ordered NiSb0.25As0.75 (space group P-6m2) was studied in r²SCAN, where its net magnetization equals 0.00 μ_B/atom.

Within rev-vdW-DF2, (N3S4)(NO3) (space group P21/c) is found to have a net magnetization of 0.00 μ_B/atom.

CuMgFeTiO5 (space group P2_1) was studied in r2SCAN+U, where its net magnetization equals 0.00 μ_B/atom.

Pd7RhSe4S4 (space group P-4) was studied in r²SCAN, where its net magnetization equals 0.00 μ_B/atom.